Calculated properties

crystal	symmetry	system	theory	remark	result	measured
AlSb	F-43m	at 0.5 GPa	DFT-PBE	-	density 4.141 g/cm³; mean distance to the nearest neighbour 2.686 Å; shortest distance from Al to another atom 2.686 Å	AlSb (F-43m) at ambient pressure: density 4.26 g/cm³ (300 K)
In3PSb2	I-4m2	-	DFT-PBE	doubtful	elastic constant C44 27.52 GPa; Poisson's ratio (Hill average) 0.283; Vickers hardness (empirical estimate) 3.259 GPa; longitudinal speed of sound in a polycrystal 3.720 km/s; transverse speed of sound in a polycrystal 2.045 km/s; elastic Debye temperature 211.2 K	-
InGaAsSb	R3m	-	DFT-PBEsol	-	volume 28.4 Å³ per atom	-
Cd3HgS3Se	P3m1	-	Stillinger-Weber (force field)	-	volume 25.6 Å³ per atom	-
YScGaN3	Imm2	-	DFT (LDA)	-	hole mass (harmonic mean over directions) 0.508 m_e	-
InAl2PAs2	I-4m2	-	LDA (VWN)	-	computed band gap 1.06 eV	-
Ga2SeTe2	-	atomically thin sheet	revPBE	-	density of states within about 0.2 eV of the Fermi level 0.421 states/eV per atom	-
Sr2HfRuO6	I4/m	-	DFT-PBE	-	formation energy -2.62 eV per atom	-
TiWCN	R3m	on the lattice of TiNbCN	DFT-PBE	-	mean distance to the nearest neighbour 2.155 Å; mean distance from the W site to its 6 nearest neighbours 2.194 Å	-
KMgNiO6I	P312	+3.6% biaxial strain in (0001), no Poisson relaxation	mBJ	-	largest spin moment on one atom 1.828 μB	-
HfSnTe4	I-4	(001) biaxial strain, ε = +2.4%	SCAN	-	computed band gap 0.48 eV	-
BaSrZr2O6	P4/mmm	(001) biaxial strain, ε = +1%	rigid-ion Morse (force field)	-	volume 14.8 Å³ per atom	-
NaHZnSiO4	P212121	-	DFT-PBEsol	-	volume 11.5 Å³ per atom	-
TiSiO4	F-43m	pressurized to 6 GPa	DFT-PBEsol	-	volume 19.7 Å³ per atom	-
BiAlO3	R3m	[11-20] axis strained uniaxially by +0.75%	AM05	-	computed smallest direct gap 2.876 eV	-
Heusler VFe2Al	-	[001] axis strained uniaxially by -3%	DFT (LDA)	-	energy relative to the unstrained cell 13.52 meV/atom; uniaxial stress, positive in tension -13.35 GPa	-